DFT results

titanic chloride (space group I-42m, no. 121) | HSE06+D3 (remark: without LO-TO splitting) | maximum zone-center phonon frequency (no LO-TO splitting): 490 1/cm
LiYSSe (space group R3m, no. 160) | PBEsol+D3(BJ)+SOC (remark: without LO-TO splitting) | maximum zone-center phonon frequency (no LO-TO splitting): 307 1/cm
Cu2NiCo (space group P4/mmm, no. 123) | MACE-MPA-0 (machine-learned potential) (remark: without LO-TO splitting) | maximum zone-center phonon frequency (no LO-TO splitting): 249 1/cm
RuRhCdSn (space group F-43m, no. 216) | PET-OMat-S (machine-learned potential) (remark: without LO-TO splitting) | maximum zone-center phonon frequency (no LO-TO splitting): 184 1/cm
TiGeO4 (space group I-4m2, no. 119), -3.6% isotropic strain within the (110) plane | HSE06 (remark: without LO-TO splitting) | maximum zone-center phonon frequency (no LO-TO splitting): 795 1/cm
TiTa3Si2 (space group Fmm2), +1.5% biaxial strain in the (001) plane, other dimensions held | r2SCAN (remark: without LO-TO splitting) | maximum zone-center phonon frequency (no LO-TO splitting): 411 1/cm
MgCu2SiTe4 (space group I-42m) | optB88-vdW (remark: without LO-TO splitting) | maximum zone-center phonon frequency (no LO-TO splitting): 340 1/cm
Cd4SSeTe2 (space group P-42m, no. 111), [001], [100] shear strain component = +2.25% | PET-OMAD-S+D3(BJ) (machine-learned potential) (remark: without LO-TO splitting) | maximum zone-center phonon frequency (no LO-TO splitting): 260 1/cm
In2Ga2AsP3 (space group R3m), at 1 GPa | SOGGA (remark: without LO-TO splitting) | maximum zone-center phonon frequency (no LO-TO splitting): 473 1/cm
BaAu2SiSe2Te2 (space group C2, no. 5), constrained to the BaAg2SiSe2Te2 lattice | HSE06 (remark: without LO-TO splitting) | maximum zone-center phonon frequency (no LO-TO splitting): 403 1/cm
Lu2CN2O2 (space group P63/mmc) | SevenNet-l3i5 (machine-learned potential) (remark: without LO-TO splitting) | maximum zone-center phonon frequency (no LO-TO splitting): 2359 1/cm
Pb3S2BrCl (space group Cm, no. 8) | PET-OMat-S (machine-learned potential) (remark: without LO-TO splitting) | maximum zone-center phonon frequency (no LO-TO splitting): 225 1/cm